Computed values

Q: What does r²SCAN give for Mg2MnH7 (Pmmn)?
A: The net spin moment is 0.00 μ_B/atom.

Q: What does r²SCAN+U give for tetragonal Cs5K2Fe2F11 (I4mm)?
A: The net spin moment is 0.00 μ_B/atom.

Task: estimate the r²SCAN result for orthorhombic InIr2PS3 (Ima2).
Answer: bulk elastic modulus 120 GPa

Task: estimate the r²SCAN+U result for CoMnO2 (P-4m2).
Answer: net spin moment 0.00 μ_B/atom

Q: What does r²SCAN give for monoclinic HgNi3O6 (C2/m)?
A: The atomic volume is 12.2 Å3/atom.

Q: What does GGA-PBE give for hexagonal YSc5Ga3 (P6322)?
A: The calculated E_gap is 0.00 eV.

Q: What does GGA-PBE give for tetragonal PrMn2Si2 (I4/mmm)?
A: The calculated density is 6.08 g/cc, the decomposition energy ΔE_d (compound minus competing phases) is -36 meV/atom and the electronic density of states at the Fermi level N(E_F) is 0.56 per eV per atom.
Experimentally, it has a density of 5.94 g/cm³ (ThCr2Si2 type, powder, 293 K, from lattice constants, neutron diffraction).

Task: estimate the r²SCAN result for ThTi2H6 (R3).
Answer: calculated density 6.85 g/cc, decomposition energy ΔE_d (compound minus competing phases) 26 meV/atom, crystal binding energy relative to isolated atoms 3.79 eV atom⁻¹ and electronic density of states at the Fermi level N(E_F) 0.36 per eV per atom